First-principles data

Formula	Symmetry	Method	net magnetization [Bohr magnetons per atom]
Gd5Bi3	P63/mcm	r2SCAN+rVV10	0.00
NaLi2GdBi2	P-3m1, no. 164	r²SCAN	0.00